Task: estimate the r²SCAN result for ThPSe (space group #129) (remark: metallic, and in good metals electrons carry most of the heat).
Answer: ratio of bulk to shear moduli (K/G) 2.12, P-wave velocity V<sub>P</sub> 4.35 km s⁻¹, shear sound velocity 2.34 km s⁻¹, mean sound velocity v<sub>m</sub> 2.61 km s⁻¹, Debye temperature θ<sub>D</sub> 272 K and κ<sub>min</sub> 0.61 W m⁻¹ K⁻¹

Q: What does r²SCAN give for Cu<sub>7</sub>Ag (space group #69) (remark: metallic, and in good metals electrons carry most of the heat)?
A: The ratio of bulk to shear moduli (K/G) is 3.21, the P-wave velocity V<sub>P</sub> is 4.79 km s⁻¹, the shear sound velocity is 2.25 km s⁻¹, the mean sound velocity v<sub>m</sub> is 2.53 km s⁻¹, the Debye temperature θ<sub>D</sub> is 327 K and the κ<sub>min</sub> is 0.97 W m⁻¹ K⁻¹.

Task: estimate the r²SCAN result for WCrFe (space group Imma) (remark: metallic, and in good metals electrons carry most of the heat).
Answer: ratio of bulk to shear moduli (K/G) 2.05, P-wave velocity V<sub>P</sub> 5.48 km s⁻¹, shear sound velocity 2.98 km s⁻¹, mean sound velocity v<sub>m</sub> 3.32 km s⁻¹, Debye temperature θ<sub>D</sub> 424 K and κ<sub>min</sub> 1.2 W m⁻¹ K⁻¹

Q: What does r²SCAN give for Mg<sub>2</sub>Hf<sub>2</sub>Rh<sub>3</sub> (space group #166) (remark: metallic, and in good metals electrons carry most of the heat)?
A: The ratio of bulk to shear moduli (K/G) is 2.44, the P-wave velocity V<sub>P</sub> is 4.36 km s⁻¹, the shear sound velocity is 2.24 km s⁻¹, the mean sound velocity v<sub>m</sub> is 2.51 km s⁻¹, the Debye temperature θ<sub>D</sub> is 285 K and the κ<sub>min</sub> is 0.71 W m⁻¹ K⁻¹.

Task: estimate the r²SCAN result for Sc3FeRh4 (space group P4/mmm) (remark: metallic, and in good metals electrons carry most of the heat).
Answer: ratio of bulk to shear moduli (K/G) 2.33, P-wave velocity V<sub>P</sub> 5.61 km s⁻¹, shear sound velocity 2.93 km s⁻¹, mean sound velocity v<sub>m</sub> 3.28 km s⁻¹, Debye temperature θ<sub>D</sub> 389 K and κ<sub>min</sub> 1.0 W m⁻¹ K⁻¹

Q: What does r²SCAN give for Y4ZnIn (space group P4/mmm) (remark: metallic, and in good metals electrons carry most of the heat)?
A: The ratio of bulk to shear moduli (K/G) is 1.52, the P-wave velocity V<sub>P</sub> is 4.31 km s⁻¹, the shear sound velocity is 2.55 km s⁻¹, the mean sound velocity v<sub>m</sub> is 2.82 km s⁻¹, the Debye temperature θ<sub>D</sub> is 277 K and the κ<sub>min</sub> is 0.57 W m⁻¹ K⁻¹.

Task: estimate the r2SCAN+rVV10 result for HgCd7Te8 (space group F-43m).
Answer: ratio of bulk to shear moduli (K/G) 3.16, P-wave velocity V<sub>P</sub> 3.18 km s⁻¹, shear sound velocity 1.50 km s⁻¹, mean sound velocity v<sub>m</sub> 1.69 km s⁻¹, Debye temperature θ<sub>D</sub> 154 K and κ<sub>min</sub> 0.32 W m⁻¹ K⁻¹

Task: estimate the r2SCAN+rVV10 result for Y<sub>8</sub>As<sub>3</sub>PTe<sub>4</sub> (space group #166) (remark: metallic, and in good metals electrons carry most of the heat).
Answer: ratio of bulk to shear moduli (K/G) 1.56, P-wave velocity V<sub>P</sub> 4.91 km s⁻¹, shear sound velocity 2.89 km s⁻¹, mean sound velocity v<sub>m</sub> 3.20 km s⁻¹, Debye temperature θ<sub>D</sub> 320 K and κ<sub>min</sub> 0.67 W m⁻¹ K⁻¹

Q: What does r²SCAN give for SrMg<sub>4</sub>Ir (space group #51) (remark: metallic, and in good metals electrons carry most of the heat)?
A: The ratio of bulk to shear moduli (K/G) is 1.69, the P-wave velocity V<sub>P</sub> is 4.13 km s⁻¹, the shear sound velocity is 2.38 km s⁻¹, the mean sound velocity v<sub>m</sub> is 2.64 km s⁻¹, the Debye temperature θ<sub>D</sub> is 271 K and the κ<sub>min</sub> is 0.59 W m⁻¹ K⁻¹.

Task: estimate the r²SCAN result for MnCoGe (space group #189) (remark: metallic, and in good metals electrons carry most of the heat).
Answer: ratio of bulk to shear moduli (K/G) 2.41, P-wave velocity V<sub>P</sub> 5.33 km s⁻¹, shear sound velocity 2.76 km s⁻¹, mean sound velocity v<sub>m</sub> 3.09 km s⁻¹, Debye temperature θ<sub>D</sub> 389 K and κ<sub>min</sub> 1.1 W m⁻¹ K⁻¹

Q: What does r²SCAN give for AgInGeO4 (space group I-4)?
A: The ratio of bulk to shear moduli (K/G) is 4.85, the P-wave velocity V<sub>P</sub> is 3.92 km s⁻¹, the shear sound velocity is 1.58 km s⁻¹, the mean sound velocity v<sub>m</sub> is 1.78 km s⁻¹, the Debye temperature θ<sub>D</sub> is 209 K and the κ<sub>min</sub> is 0.61 W m⁻¹ K⁻¹.

Q: What does r2SCAN+rVV10 give for β-triniobium octabromide?
A: The ratio of bulk to shear moduli (K/G) is 1.74, the P-wave velocity V<sub>P</sub> is 3.24 km s⁻¹, the shear sound velocity is 1.85 km s⁻¹, the mean sound velocity v<sub>m</sub> is 2.05 km s⁻¹, the Debye temperature θ<sub>D</sub> is 207 K and the κ<sub>min</sub> is 0.44 W m⁻¹ K⁻¹.

Task: estimate the r²SCAN result for MnFe<sub>2</sub>Zn<sub>6</sub> (space group #12) (remark: metallic, and in good metals electrons carry most of the heat).
Answer: ratio of bulk to shear moduli (K/G) 2.90, P-wave velocity V<sub>P</sub> 4.57 km s⁻¹, shear sound velocity 2.22 km s⁻¹, mean sound velocity v<sub>m</sub> 2.50 km s⁻¹, Debye temperature θ<sub>D</sub> 313 K and κ<sub>min</sub> 0.89 W m⁻¹ K⁻¹

Q: What does r²SCAN give for K<sub>3</sub>PtH<sub>5</sub> (space group #127)?
A: The ratio of bulk to shear moduli (K/G) is 1.85, the P-wave velocity V<sub>P</sub> is 3.16 km s⁻¹, the shear sound velocity is 1.77 km s⁻¹, the mean sound velocity v<sub>m</sub> is 1.97 km s⁻¹, the Debye temperature θ<sub>D</sub> is 227 K and the κ<sub>min</sub> is 0.56 W m⁻¹ K⁻¹.

Task: estimate the r²SCAN result for Ca<sub>2</sub>Pt<sub>2</sub>Au (space group #71) (remark: metallic, and in good metals electrons carry most of the heat).
Answer: ratio of bulk to shear moduli (K/G) 3.01, P-wave velocity V<sub>P</sub> 3.64 km s⁻¹, shear sound velocity 1.74 km s⁻¹, mean sound velocity v<sub>m</sub> 1.96 km s⁻¹, Debye temperature θ<sub>D</sub> 210 K and κ<sub>min</sub> 0.51 W m⁻¹ K⁻¹

Q: What does r2SCAN+U give for MnV<sub>2</sub>SbO<sub>8</sub> (space group #65)?
A: The ratio of bulk to shear moduli (K/G) is 2.40, the P-wave velocity V<sub>P</sub> is 8.14 km s⁻¹, the shear sound velocity is 4.22 km s⁻¹, the mean sound velocity v<sub>m</sub> is 4.72 km s⁻¹, the Debye temperature θ<sub>D</sub> is 645 K and the κ<sub>min</sub> is 1.9 W m⁻¹ K⁻¹.